When Sn incorporated on the In sublattice in cubic indium phosphide in F4̄3m (N_defect = 1e20 cm^-3, charge state +1, free-carrier scattering omitted) is calculated with r2SCAN + T-matrix and Boltzmann transport (remark: this method missed its lab check on dopants that give free carriers; the defect's scattering is probably a little low), the mean phonon-defect scattering rate at 0.5 THz (force-constant perturbation only) is 0.0037 ns⁻¹, the mean phonon-defect scattering rate at 1 THz (force-constant perturbation only) is 0.078 ns⁻¹, the mean phonon-defect scattering rate at 1.5 THz (force-constant perturbation only) is 1.3 ns⁻¹, the mean phonon-defect scattering rate at 2 THz (force-constant perturbation only) is 14 ns⁻¹ and the mean phonon-defect scattering rate at 3 THz (force-constant perturbation only) is 30 ns⁻¹.

When the gas-phase reaction SiCl(CH3)3 + Si(NH2)4 → Si(CH3)3(NH2) + SiCl(NH2)3 (second reactant: a molecular model of an amino group; surface modeled: silicon nitride) is calculated with PBE0-D3(BJ)//ωB97X-D3(BJ) (remark: not checked against measurements), the enthalpy change at 298 K from the separated reactants to the singlet activated complex of step 1 of 2 is 69.7 kJ mol⁻¹.

When the aqueous oxidation of the Si-Si bond of SiH2(SiH3)-SiH3 (a cluster model of silicon) by Cl2 (3 further explicit waters, etchant at 1 mol/L, one-step oxidation) is calculated with ωB97M-V/SMD//B3LYP-D4 (remark: this method missed its lab check), the free energy of activation ΔG_act (25 °C, max. rise from reactants or any prior minimum) is 101.6 kJ mol⁻¹, the log10 of the pseudo-first-order Eyring rate constant per bond in s⁻¹ at 25 °C and 1 mol/L etchant is -5.0 and the log10 k_Eyring (second order, per bond, k in L mol⁻¹ s⁻¹, dilute limit, 25 °C) is -5.0.

When a C atom (bonded to H, 2 C and Hf; one of 5 alike) of intact adsorbed HfCp(NMe2)3 on bare W(110) (coverage 0.88 per nm²) is calculated with r2SCAN ΔSCF on r2SCAN+rVV10 geometries (remark: not checked against measurements; the hole is probably overscreened in this small cell; a charge-transfer final state, so the main line may lie higher), the core-level C 1s binding-energy shift (relative to C bonded to H, 2 C and Hf in gaseous HfCp(NMe2)3, after adding the adsorbate-free surface's work function) is 0.18 eV and the final-state (screening) part of the C 1s shift (relative to C bonded to H, 2 C and Hf in gaseous HfCp(NMe2)3, after adding the adsorbate-free surface's work function) is -1.71 eV.

When the 14 O atoms (those within 4 Å of the defect) at interstitial H (charge -1; as H on metal; nearest metals Ga at 1.6 Å, Ga at 2.4 Å, Zn at 2.4 Å, Ga at 2.8 Å and Zn at 2.9 Å) in amorphous In-Ga-Zn-O (In:Ga:Zn = 1:3:2) is calculated with r2SCAN (remark: not checked against measurements; a learned potential made the glass; usually not the lowest form at this charge; includes a lasting rearrangement of the glass; without the cell's charged background, about 0.2 eV higher per unit of positive charge), the average initial-state O 1s core-level binding energy shift relative to the same atoms in the defect-free structure is 0.03 eV.

We ran LAK on r2SCAN geometries on an O atom (neighbours Ga at 1.81 Å (which has 3 O), In at 2.05 Å (6 O), In at 2.11 Å (5 O); 2.64 Å from the defect) at an O vacancy (charge +1; the missing O was bonded to 1 In, 1 Ga and 1 Zn; nearest metals Ga at 1.7 Å, Zn at 1.9 Å, In at 2.1 Å, In at 3.2 Å and Ga at 3.3 Å) in amorphous In-Ga-Zn-O (In:Ga:Zn = 4:2:3) (remark: not checked against measurements; a learned potential made the glass; this form is never the stable one in HSE06) and found that its one-third of the trace of the ¹⁷O hyperfine tensor is -43.2 MHz, its smallest-magnitude principal component of the oxygen-17 hyperfine interaction is -29.0 MHz, its intermediate-magnitude ¹⁷O A-tensor principal component is -29.7 MHz and its ¹⁷O hyperfine tensor eigenvalue of greatest magnitude is -71.0 MHz.

We ran HSE06 on r2SCAN geometries on an O atom (bonded to 3 In; 2.73 Å from the defect) at interstitial H (charge -1; as H on metal; nearest metals In at 1.9 Å, In at 2.0 Å, In at 2.9 Å, In at 3.1 Å and In at 3.1 Å) in glassy In₂O₃ (remark: such values missed their lab check; a learned potential made the glass; usually not the lowest form at this charge) and found that its ¹⁷O C_Q is 3.60 MHz.

When the etch step *Ti + *F → TiF(g) (the Ti is an adatom, and takes F from the terrace) on Ti(0001) with a terrace F density of 0.8 per nm² (surface area of 1.19 nm² per cell) is calculated with r2SCAN+rVV10 (remark: not checked against measurements; a higher saddle may lie on the way; r2SCAN+rVV10's magnetism here may be an artefact), the activation barrier is 0.39 eV and the reverse reaction barrier with the products still adsorbed is 0.07 eV.

We ran PBEsol ΔSCF on r2SCAN geometries on an N atom (bonded to 5 Ti at 2.08 to 2.27 Å and 1 Al at 2.25 Å; in the electrode's outer plane) in a stack of amorphous Al2O3 between TiN(001) electrodes (remark: atoms' shifts narrowly missed their lab check; one small model of the interface; the stack has a lower, rebuilt form) and found that its N 1s core-electron binding energy (CEBE) from the Fermi level, with one-line calibration to experiment is 397.23 eV, its ΔEB(N 1s) relative to the mean line inside the electrode is -0.14 eV, its initial-state component of the nitrogen 1s chemical shift from the mean peak position inside the electrode is -0.12 eV and its core-hole screening contribution to the N 1s binding energy shift from the average line position inside the electrode is -0.02 eV.

When the aqueous cleavage of the Si-O bond of Si(OH)2F-OSiH3 (a cluster model of SiO2) by H2O2 (keeping its O-O bond) (3 further explicit waters, etchant at 1 mol/L, associative path) is calculated with PBE0-D3(BJ)/SMD//B3LYP-D4 (remark: this method missed its lab check; in ωB97M-V/SMD it lies below a neighboring minimum, so is no barrier from that side), the G_rel of the Si–O bond-forming, H-transfer transition state TS1 (25 °C, zero at separated reactants) is 46.9 kJ mol⁻¹.

We ran r2SCAN on a Ga atom (bonded to 4 O; 3.93 Å from the defect) at interstitial H (charge +1; as a hydroxyl; nearest metals Zn at 2.3 Å, Zn at 2.4 Å, Ga at 2.5 Å, Ga at 2.8 Å and In at 3.2 Å) in amorphous InGaZnO₄ cooled from the melt at 270 K/ps (remark: such values missed their lab check; a learned potential made the glass) and found that its ⁷¹Ga quadrupole coupling C_Q (eQV_zz/h) is -21.5 MHz and its electric field gradient asymmetry parameter is 0.72.

When the 18 Ga atoms in amorphous In-Ga-Zn-O (In:Ga:Zn = 1:1:2) (pristine structure from quench run 3) is calculated with r2SCAN (remark: not checked against measurements; a learned potential made the glass), the rms deviation of per-atom initial-state Ga 1s shifts from their mean is 0.31 eV, the minimum minus mean Ga 1s binding energy in the initial-state approximation is -0.45 eV and the largest upward shift of the Ga 1s core-level binding energy from its site-averaged value (initial-state model) is 0.55 eV.

When Sr:ZrO₂ in the antipolar Pbca phase, 3.12 cation% Sr, with compensating V_O on 1.56% of O sites (coherent with the (001) plane of the polar phase at -2% biaxial strain, in its own most stable orientation, one SQS supercell (Zr₃₁SrO₆₃)) is calculated with r2SCAN+rVV10, the average Bader charge of Sr is 1.60 e, the average Bader charge of Zr is 2.68 e and the average Bader charge of O is -1.35 e.

We ran rev-vdW-DF2//r2SCAN+rVV10 on the reaction O-H* + MoOF4 → O-MoOF3* + HF on hydroxylated m-ZrO₂(1̄11) with 4.5 bridging OH/nm² (A = 1.33 nm² per cell) (remark: r2SCAN+rVV10 missed its lab check on barriers; a lower path may exist; includes a rearrangement of the surface) and found that its activation barrier from the adsorbed state is 0.75 eV.

We ran PBEsol (partly with r2SCAN force constants) + T-matrix and Boltzmann transport on H incorporated on the N sublattice in β-silicon nitride (N 2c site on the threefold axis, +2 charge state, free-carrier scattering neglected, defect concentration 1 × 10²⁰ cm⁻³, directionally averaged) (remark: the same calculation in r2SCAN missed its lab check on dopants that give free carriers; the defect's scattering is probably a little low; this method makes the pure crystal's conductivity far too high; rough, as a distortion around the defect is nearly unstable) and found that its defect contribution to the thermal resistivity at 300 K is 6.4 m K/kW.

We ran B2GP-PLYP-D3(BJ)//ωB97X-D3(BJ) on the gas-phase dissociative ionization e⁻ + ZrF4(AsH3) → ZrF4⁺ + AsH3 + 2 e⁻ (remark: not checked against measurements) and found that its thermochemical reaction threshold ΔE(0 K) is 14.43 eV.